Compound  Space group  Method  C11 [GPa]  C12 [GPa]  C13 [GPa]  C22 [GPa]  C23 [GPa]  C33 [GPa]
Cr4CuO12  C2  r²SCAN+U  66.0  17.0  24.2  44.9  23.2  87.9